Computed values

r²SCAN with HSE06 band edges gives a H dopant on an O site in tetragonal PbTiO3 (P4mm) (at the 1b Wyckoff position with 1 Ti nearest neighbours, average distance 1.76 Å) (remark: a further charge may be stable; this method missed its lab check) a most positive thermodynamically stable charge state of 1 e and a lowest stable defect charge state of 0.00 e.